Formula & Space group & Case & Functional & c$_{33}$ [GPa] & c$_{44}$ [GPa] & Poisson's ratio ν$_H$ in the Hill approximation & Speed of sound (longitudinal, polycrystalline) [km s⁻¹] & Shear sound speed (polycrystalline) [km s⁻¹] & Elastic-constant Debye temperature T$_D$ [K] \\
\hline
Cd$_2$SiO$_4$ & I4/mmm & in the Ca$_2$SiO$_4$ lattice & DFT (PBEsol) & 295.3 & 68.87 & 0.333 & 6.311 & 3.160 & 481.0 \\